{"compound": "reaction Rh(acac)(cod)* → Rh(cod)* + acac* on Rh(211) precovered with 4.5 Si per nm²", "system": "1.78 nm² cell, acac: acetylacetonate, cod: 1,5-cyclooctadiene", "method": "RPBE//rev-vdW-DF2", "remark": "only an estimate, as no saddle converged", "energy barrier for the surface reaction from the adsorbed initial state [eV]": 0.38, "apparent activation energy relative to the gas-phase reactant [eV]": 0.18}
{"compound": "ruthenium", "space_group": "P6₃/mmc, no. 194", "system": "vacancy-mediated migration of Sb, on the Ru sublattice, in a pair with one Ru vacancy", "method": "RPBE on r2SCAN geometries", "remark": "the same calculation in r2SCAN missed its lab check on differences between solutes", "diffusion activation energy at the equilibrium vacancy concentration [eV]": 4.32, "Q at fixed vacancy concentration [eV]": 1.67}
{"compound": "diffusion of Mn along the Cu(111)–α-Al₂O₃(0001) coincidence boundary, Al₂O₃ being O-terminated", "system": "surface cell ratio 13:4, misorientation 13.9°, ε1 = -4.2% and ε2 = -4.2% in Al₂O₃", "method": "r2SCAN meta-GGA", "remark": "this method missed its lab check; an idealized interface; metastable, as the host can rebuild around the defect", "energy of the Mn_Cu–V_Cu pair relative to the most stable Mn state there [eV]": 0.00}
{"compound": "gas-phase abstraction Rh(acac)3 + CH3 → Rh(CH3C(O)CHC(CH2)O)(acac)2 + CH4", "system": "acac: acetylacetonate", "method": "ωB97M-V//ωB97X-D3(BJ)", "Eckart tunnelling correction κ for the highest-energy TS at 100 °C": 8.4, "Eckart tunnelling correction κ for the highest-energy TS at 200 °C": 3.5, "Eckart tunnelling correction κ for the highest-energy TS at 300 °C": 2.3, "Eckart tunnelling correction κ for the highest-energy TS at 400 °C": 1.8}